Task: estimate the r2SCAN meta-GGA result for the Zn 2p core level of B6 O12 S1 Zn4 in No. 217 (reference: zinc, in space group 194).
Answer: binding energy EB (E_VBM = 0) 1019.70 eV, ΔBE -2.10 eV, core-level shift excluding final-state screening -4.32 eV and BE shift due to core-hole screening 2.23 eV

Q: What does HSE06 hybrid DFT give for the Al 2p3/2 core level of Al1 Ga7 Sb8 in No. 216?
A: The binding energy EB (E_VBM = 0) is 73.09 eV.

Q: What does r2SCAN meta-GGA give for the O 1s core level of thortveitite-type indium digermanate (reference: IrO2, in space group 136)?
A: The binding energy EB (E_VBM = 0) is 528.39 eV, the ΔBE is -1.61 eV, the core-level shift excluding final-state screening is -3.53 eV and the BE shift due to core-hole screening is 1.92 eV.

Q: What does r²SCAN+U give for the V 2p3/2 core level of Mg2VO3 in P-3m1?
A: The binding energy EB (E_VBM = 0) is 515.09 eV.

Q: What does r2SCAN meta-GGA give for the Ga 2p core level of Ga7 N8 Sc1 in No. 8 (reference: gallium, in space group 64)?
A: The binding energy EB (E_VBM = 0) is 1115.37 eV, the ΔBE is -1.03 eV, the core-level shift excluding final-state screening is -2.46 eV and the BE shift due to core-hole screening is 1.43 eV.

Q: What does HSE06 hybrid DFT give for the In 3d5/2 core level of CdInPS in R3m?
A: The binding energy EB (E_VBM = 0) is 440.99 eV.

Task: estimate the r2SCAN meta-GGA result for the O 1s core level of Ba3 O13 V4 in No. 15 (reference: IrO2, in space group 136).
Answer: binding energy EB (E_VBM = 0) 528.01 eV, ΔBE -1.99 eV, core-level shift excluding final-state screening -3.41 eV and BE shift due to core-hole screening 1.42 eV

Q: What does r²SCAN+U give for the O 1s core level of Ba1 Mn2 O14 P4 in No. 2?
A: The binding energy EB (E_VBM = 0) is 529.87 eV.

Task: estimate the HSE06 hybrid DFT result for the S 2p3/2 core level of titanium(IV) sulfide in No. 166.
Answer: binding energy EB (E_VBM = 0) 160.42 eV

Q: What does r2SCAN meta-GGA give for the O 1s core level of Bi12 Ge1 O20 in No. 197 (reference: IrO2, in space group 136)?
A: The binding energy EB (E_VBM = 0) is 528.05 eV, the ΔBE is -1.95 eV, the core-level shift excluding final-state screening is -2.84 eV and the BE shift due to core-hole screening is 0.88 eV.

Task: estimate the HSE06 hybrid DFT result for the In 3d5/2 core level of CuIn2AsTe2 in I-4m2.
Answer: binding energy EB (E_VBM = 0) 441.77 eV

Q: What does HSE06 hybrid DFT give for the Nb 3d5/2 core level of wolframite-type scandium orthoniobate in No. 13?
A: The binding energy EB (E_VBM = 0) is 202.85 eV.